Computed values

[Au(C2H4NO2)(H2O)] in water, linear, singlet, ligand bound by 1 amine N; ligand, in any protonation state: glycinate by ωB97M-V/SMD//B3LYP-D4 with no outer waters => net atomic charge of gold from intrinsic atomic orbitals 0.52 e, intrinsic atomic orbital charge on the glycinate ligand -0.70 e, net charge of the inner-sphere water molecule in the intrinsic atomic orbital basis 0.18 e, highest IAO charge on any H atom 0.453 e
an O vacancy near the interface of nitrided SiO2 on the polar faces of 4H-SiC, 3.0 Å into the amorphous SiO2 from interface 1, the Si face, (0001), of 4H-SiC against nitrided SiO2, at a site bonded to 2 Si, Fermi level at the VBM of 4H-SiC, against O2 molecules by HSE06 (remark: one site in one model; not checked against measurements) => formation energy (q = +1) 4.06 eV, formation energy (q = 0) 4.51 eV
gas-phase dissociation AlMe(OtBu)⁺ → Al(OtBu)⁺ + CH3 by ωB97M-V//ωB97X-D3(BJ) (remark: not checked against measurements) => fragmentation energy at 0 K 3.78 eV
methylated amorphous SiO2 (a model of SiOCH), with 2.8 Si-CH3 and 1.4 OH per nm², carrying the product of O-H* + Ru(EtCp)(dmpd) → O-Ru(EtCp)* + Hdmpd, reaction Ru(EtCp)* + H2 → RuH(EtCp)* + H* (with that H on an atom that held the fragment), 1.45 nm² cell by r2SCAN+rVV10 (remark: one patch of a glass that a learned potential made; the precursor's own reaction is doubtful; the slab may have a lower form) => q_Bader of the reacting O atom at the transition state -1.46 e, q_Bader of the reacting Ru atom at the transition state 0.69 e
Ru(0001) slab with a NH adsorbate layer, cell cross-section 1.02 nm^2 by rev-vdW-DF2 (remark: a forced packing, past saturation) => work function at a coverage of 16.7 per nm² 2.35 eV, layer-averaged Bader charge of the adsorbates at a surface density of 16.7 nm⁻² -0.58 e
4H-SiC, chromium incorporated on the carbon sublattice (Cr_C), Wyckoff 2a site, 4-fold coordinated by Si, mean neighbour distance 1.89 Å by r2SCAN => nearest-neighbour Cr–C distance, charge state +3 1.98 angstrom, magnitude of the Cr displacement from its lattice site for defect charge +3 1.57 angstrom, nearest-neighbour Cr–C distance, charge state +1 2.15 angstrom, magnitude of the Cr displacement from its lattice site for defect charge +1 1.31 angstrom, nearest-neighbour Cr–Si distance, charge state 0 2.12 angstrom, magnitude of the Cr displacement from its lattice site for defect charge 0 1.08 angstrom
SiO2/Al0.25Ga0.75N (polar faces), Ga atom (bonded to 4 N at 1.95 to 1.96 Å; 5.8 Å into the Al0.25Ga0.75N from the interface at the metal face (0001) of Al0.25Ga0.75N) in a stack by HSE06 (remark: one small model of the interface) => Ga IAO charge (ground state) 0.85 e
α-Ga2O3 (R-3c), Ti on Ga's site, charge +1 by r2SCAN => Ti displacement from the ideal lattice site 0.01 angstrom
hydroxylated monoclinic ZrO2(-111) with 4.5 bridging OH nm⁻², reaction HfCp2Me2 → Hf(C5H5)2Me* + Me* (HfCp2Me2 = bis(cyclopentadienyl)dimethylhafnium), simulation cell cross-section 1.33 nm² by ωB97M-V//r2SCAN+rVV10 (remark: r2SCAN+rVV10 missed its lab check on barriers; a lower path may exist; includes a rearrangement of the surface) => activation barrier from the adsorbed state 0.55 eV
gas-phase reaction TaF4(NHMe) → TaF4 + NHMe by a collision-limit estimate on r2SCAN-D4//PBE0-D3(BJ) (remark: not checked against measurements) => log10 of the upper-bound first-order rate constant (s⁻¹) in the high-pressure limit at 200 °C -21.7, log10 of the upper-bound first-order rate constant (s⁻¹) in the high-pressure limit at 300 °C -14.6, log10 of the upper-bound first-order rate constant (s⁻¹) in the high-pressure limit at 400 °C -9.6
sapphire (Al2O3), iron in an interstitial position (Fe_i), charge 0, spin 1, about S6 symmetry, nucleus: O with 4 Al at 1.86 to 1.98 Å, 4.65 Å from the atom with the most spin, mean of 6 alike by HSE06 => ¹⁷O principal hyperfine coupling constant (smallest in magnitude) -0.71 MHz, intermediate-magnitude principal value of the ¹⁷O hyperfine tensor -0.72 MHz, oxygen-17 hyperfine interaction tensor eigenvalue farthest from zero -1.19 MHz, A_iso^core(¹⁷O) 0.03 MHz
a-HfO2-coated a-In3GaZn2O8, O atom (bonded to 3 Hf at 2.08 to 2.17 Å; 0.8 Å into the amorphous HfO2 from the interface) in a stack by HSE06 ΔSCF (remark: atoms' shifts narrowly missed their lab check; one small model of the interface; includes this model's interface dipole) => O 1s XPS peak shift towards higher binding energy from the average position inside the amorphous In3GaZn2O8 -0.05 eV